{"formula": "tetragonal Pt3SeS2", "sg": "P4_2/mmc, #131", "xc": "HSE06", "theoretical band gap [eV]": 1.5}
{"formula": "trigonal Cd5P2I4(0001)", "sg": "P31m, #157", "xc": "r2SCAN+rVV10", "remark": "may be polar", "surface energy [J/m2]": 0.4}
{"formula": "orthorhombic Cs2Ba3O(011)", "sg": "Pmmn, #59", "xc": "r2SCAN", "remark": "perhaps lowered by a distortion", "surface energy [J/m2]": 0.1}
{"formula": "rhombohedral Li2PbSnBi5Sb", "sg": "R3m, #160", "xc": "r2SCAN+rVV10", "volume per atom [Å^3/atom]": 31}
{"formula": "monoclinic Nb5V4O12", "sg": "Pm, #6", "xc": "r2SCAN+U", "maximum local magnetic moment [μB]": 2.20, "spontaneous magnetization [T]": 0.00, "energetic preference for ferromagnetism over the lowest-lying alternative ordering [meV per magnetic atom]": -142}
{"formula": "triclinic Tl2Sb2O(PO4)2", "sg": "P1, #1", "xc": "r2SCAN", "volume per atom [Å^3/atom]": 19}
{"formula": "Cs2MgP2O6", "sg": "R-3m", "xc": "r2SCAN+rVV10", "E_f [eV/atom]": -2.5}
{"formula": "hexagonal ScTiNbB6", "sg": "P6mm, #183", "xc": "r2SCAN", "E_f [eV/atom]": -1.0}
{"formula": "SrCa2LaIr", "sg": "P4/mmm", "xc": "r2SCAN", "E_f [eV/atom]": -0.3}
{"formula": "trigonal MgGeTeO6", "sg": "P321, #150", "case": "temperature: 300", "xc": "Boltzmann equation in PET-MAD, on a structure that the potential relaxed and DFT didn't", "Tr(κL)/3 at 300 K (BTE, ML interatomic potential) [W/(m K)]": 12.53, "lattice thermal conductivity along the most conductive direction at 300 K from the Boltzmann transport equation with a machine-learned potential [W/(m K)]": 14.46, "min. principal κL (300 K, BTE, MLIP) [W/(m K)]": 11.57, "κph anisotropy ratio (max/min, 300 K, MLFF + BTE)": 1.25, "average lattice thermal conductivity without isotope scattering at 300 K from the Boltzmann transport equation with a machine-learned interatomic potential [W/(m K)]": 12.87, "mean ratio of phonon linewidth to phonon frequency at 300 K from the Boltzmann equation with MLIP force constants [%]": 1.00}
{"formula": "SiB4As3", "sg": "P-43m", "case": "(221) surface", "xc": "r2SCAN", "surface energy [J/m2]": 1.6}
{"formula": "rhombohedral Si2As", "sg": "R-3m, #166", "case": "carriers: holes, per-atom: 0.1", "xc": "r2SCAN", "SC transition temperature (r2SCAN, hole-doped, 0.1 h⁺/atom) [K]": 0.3, "anisotropic Tc at a doping of 0.1 holes per atom (r2SCAN) [K]": 0.7, "λ (r2SCAN, 0.1 holes/atom)": 0.35, "logarithmic average phonon frequency ω_log at 0.1 holes per atom in r2SCAN [meV]": 19.5}
{"formula": "tetragonal ordered Cd0.2Zn0.8O", "sg": "I-4, #82", "xc": "TASK", "theoretical band gap [eV]": 1.6}
{"formula": "inverse spinel Mg2SnO4", "sg": "Imma, #74", "xc": "r2SCAN", "κph,a (300 K, r2SCAN BTE) [W/(m K)]": 21.59, "component of the lattice thermal conductivity tensor along b at 300 K (DFT-r2SCAN, BTE) [W/(m K)]": 29.15, "r2SCAN BTE lattice thermal conductivity along c at 300 K [W/(m K)]": 20.75, "phonon mean free path at 50% cumulative lattice thermal conductivity at 300 K (BTE, r2SCAN) [nm]": 136.5, "direction-averaged phonon thermal conductivity of the isotopically pure crystal at 300 K from the Boltzmann transport equation with r2SCAN [W/(m K)]": 24.77, "r2SCAN BTE 4ph share of heat-carrying phonon scattering at T = 300 K [%]": 2.7}
{"formula": "trigonal Ba10HgPtV6O24", "sg": "P3, #143", "case": "temperature: 300", "xc": "Boltzmann equation in PET-MAD, on a structure that the potential relaxed and DFT didn't", "mean ratio of phonon linewidth to phonon frequency at 300 K from the Boltzmann equation with MLIP force constants [%]": 8.09}
{"formula": "tetragonal Hf2RhIrBi2(100)", "sg": "P-4m2, #115", "xc": "r2SCAN+rVV10", "remark": "may be polar", "surface energy [J/m2]": 1.7}
{"formula": "tetragonal Gd2O2Te", "sg": "I4/mmm, #139", "xc": "r2SCAN", "density [g cm⁻³]": 7.95, "decomposition energy (negative if stable) [meV/atom]": -146, "cohesive energy of the solid [eV/atom]": 6.39}
{"formula": "orthorhombic In3Te2S(121)", "sg": "Imm2, #44", "xc": "r2SCAN", "remark": "perhaps lowered by a distortion", "surface energy [J/m2]": 0.2}
{"formula": "rhombohedral K4BeSb2", "sg": "R-3m, #166", "case": "start: r²SCAN", "xc": "G₀W₀@r2SCAN", "min. Eg^dir (G0W0, r2SCAN start) [eV]": 2.30, "Eg,dir − Eg (G0W0 on r2SCAN) [eV]": 0.00}
{"formula": "monoclinic NaCa2Lu2AsSe2S2(201)", "sg": "C2/m, #12", "xc": "r2SCAN+rVV10", "surface energy [J/m2]": 0.8}
{"formula": "tetragonal AgInTe2", "sg": "I-42d, #122", "case": "temperature: 300", "xc": "r2SCAN+rVV10", "r2SCAN BTE lattice thermal conductivity along c at 300 K [W/(m K)]": 1.69, "expt.": "thermal conductivity = 1.55 W/(m K) (chalcopyrite)"}
{"formula": "orthorhombic CaTi2O4(110)", "sg": "Cmcm, #63", "xc": "r2SCAN", "surface energy [J/m2]": 1.4}
{"formula": "WB6C6N6", "sg": "R-3", "xc": "r2SCAN", "volume per atom [Å^3/atom]": 9}
{"formula": "ScTiCN", "sg": "P4/mmm", "xc": "r2SCAN", "total magnetic moment per atom [Bohr magnetons per atom]": 0.0}
{"formula": "rhombohedral ScTi2W3C6", "sg": "R3m, #160", "xc": "r2SCAN", "total magnetic moment per atom [Bohr magnetons per atom]": 0.0}
{"formula": "rhombohedral Ba2SbI", "sg": "R-3m, #166", "case": "temperature: 300", "xc": "r2SCAN+rVV10", "LTC in the direction of easiest heat flow at 300 K from the phonon Boltzmann equation at the r2SCAN level [W/(m K)]": 1.87, "direction-averaged phonon thermal conductivity of the isotopically pure crystal at 300 K from the Boltzmann transport equation with r2SCAN [W/(m K)]": 1.66, "r2SCAN BTE 4ph share of heat-carrying phonon scattering at T = 300 K [%]": 18.0, "phonon mean free path at 50% cumulative lattice thermal conductivity at 300 K (BTE, r2SCAN) [nm]": 16.0, "κph,a (300 K, r2SCAN BTE) [W/(m K)]": 1.87, "component of the lattice thermal conductivity tensor along b at 300 K (DFT-r2SCAN, BTE) [W/(m K)]": 1.87}
{"formula": "Cs2Ni2O3", "sg": "C2/m", "xc": "HSE06", "volume per atom [Å^3/atom]": 26}
{"formula": "cubic Y3GaN", "sg": "Pm-3m, #221", "xc": "r2SCAN", "λ × mean-squared phonon energy from r2SCAN (SOC correction included, if any) [meV²]": 174, "logarithmic average phonon frequency ω_log in r2SCAN, including any spin-orbit correction [meV]": 19.2}
{"formula": "orthorhombic Y2Cu2Ge3", "sg": "Cmcm, #63", "xc": "r2SCAN", "incompressibility [GPa]": 102}
{"formula": "monoclinic W5Si3Te3Se7S6", "sg": "Pm, #6", "case": "gap: HSE06, wavelength: 589, thickness: 500", "xc": "r2SCAN+rVV10 with independent particles and HSE06's gap", "polarization-dependent absorption edge shift [eV]": 1.02, "α at λ = 589 nm [per μm]": 8.42, "photovoltaic efficiency limit for an absorber thickness of 500 nm [%]": 25.7, "IPA optical dielectric constant": 8.27}
{"formula": "orthorhombic TaPdPt2", "sg": "Pmmn, #59", "xc": "r2SCAN", "volume per atom [Å^3/atom]": 15}
{"formula": "tetragonal LiTaN2", "sg": "I-42d, #122", "xc": "HSE06", "theoretical band gap [eV]": 3.0}